InSc2 (space group P63/mmc) by r2SCAN meta-GGA → shear modulus μ 43 GPa, Young's modulus 107 GPa
Hf3AlC4 (space group Pm-3m) by r2SCAN meta-GGA → shear modulus μ 152 GPa, Young's modulus 373 GPa
O6SnV2 (space group P-31m) by r2SCAN meta-GGA → shear modulus μ 114 GPa, Young's modulus 291 GPa
ordered Mg0.25Cd0.25Zn0.5S (space group I-4) by r²SCAN+rVV10 → shear modulus μ 25 GPa, Young's modulus 67 GPa
Be2SeS (space group P-4m2) by r2SCAN meta-GGA → shear modulus μ 63 GPa, Young's modulus 153 GPa
B2 MgNd by r²SCAN+rVV10 → shear modulus μ 24 GPa, Young's modulus 59 GPa
Heusler Co2FeGa by r2SCAN meta-GGA → shear modulus μ 105 GPa, Young's modulus 269 GPa
ScRhGe (space group Pnma) by r2SCAN meta-GGA → shear modulus μ 66 GPa, Young's modulus 173 GPa